Simulation summary

LDA predicts that a (100)-oriented surface of tetragonal VO (P4/nmm) (7.0 Å film) has a work function Φ of 3.94 eV.